Computed values

Within PBEsol, Al2GeS [I-42d] (at 2 GPa) is found to have a harmonic average of the effective mass of holes over crystal directions of 0.528 m_0 and a median ħω of optical transitions of 3.658 eV. COSe [R3m] was studied in rVV10, where its harmonic average of the effective mass of holes over crystal directions equals 2.158 m_0. Within PBEsol, Nb2MoO8 [Cmm2] (+1% biaxial strain in the (001) plane) is found to have a harmonic average of the effective mass of holes over crystal directions of 2.465 m_0 and an average in-plane stress (σxx + σyy)/2 (tensile > 0) of 4.771 GPa. Within PBEsol+D3, InGa3Al2N6 [R3] is found to have a harmonic average of the effective mass of holes over crystal directions of 0.532 m_0. Within rev-vdW-DF2, PdPbCl6 [R-3m] is found to have a harmonic average of the effective mass of holes over crystal directions of 2.018 m_0. Within HSE06+D3(BJ), C8H7ClO2Ru [P-1] (remark: doubtful) is found to have a harmonic average of the effective mass of holes over crystal directions of 8.229 m_0. BiAs7Te12 [Pm] was studied in HSE06+D3(BJ), where its harmonic average of the effective mass of holes over crystal directions equals 0.234 m_0. Within PBEsol, ordered Cd0.8Mg0.2Se0.1S0.1Te0.8 [P1] (at 3 GPa) is found to have a harmonic average of the effective mass of holes over crystal directions of 0.214 m_0. Within PBEsol, In2O3 [C2/m] (at 4 GPa) is found to have a harmonic average of the effective mass of holes over crystal directions of 1.175 m_0. Cu2HgSiSeS2Te [Cm] (+1% uniaxial strain along [001]) was studied in HSE06 (remark: doubtful), where its harmonic average of the effective mass of holes over crystal directions equals 0.709 m_0. Within r2SCAN, Ge2Sn3ZnO6 [P4mm] (at 1 GPa) is found to have a harmonic average of the effective mass of holes over crystal directions of 1.464 m_0. Within TASK, CBrN [R3m] is found to have a harmonic average of the effective mass of holes over crystal directions of 2.033 m_0. Within r2SCAN, Sc2TaN3O [Immm] (remark: doubtful) is found to have a harmonic average of the effective mass of holes over crystal directions of 0.628 m_0. Ba2GeSe2S2 [P21/m] was studied in vdW-DF-cx (remark: doubtful), where its harmonic average of the effective mass of holes over crystal directions equals 0.461 m_0. Within OFR2, CaMnF6 [P312] (remark: doubtful) is found to have a harmonic average of the effective mass of holes over crystal directions of 5.375 m_0. ordered Ga0.4Al0.6P [R3m] (+3.6% uniaxial strain along [11-20], other dimensions held) was studied in PBEsol, where its harmonic average of the effective mass of holes over crystal directions equals 0.299 m_0, its E_strained − E_unstrained equals 12.24 meV/atom and its uniaxial stress (+ tensile, − compressive) equals 5.297 GPa.